crystal  symmetry  method  calculated offset of the absorption onset above the band gap [eV]  E_onset (direct absorption, α = 10/μm) [eV]  direct-transition absorption coefficient α(589 nm) [per μm]  ideal solar cell efficiency for a 0.5 μm thick absorber with direct absorption only [%]
PbCo(PO4)2  C2/m, monoclinic  r²SCAN+U shifted to the HSE06 gap  0.42  2.71  0.20  14.6
KLuFeS3  Cm  r²SCAN shifted to the HSE06 gap  0.01  1.87  6.4  24.4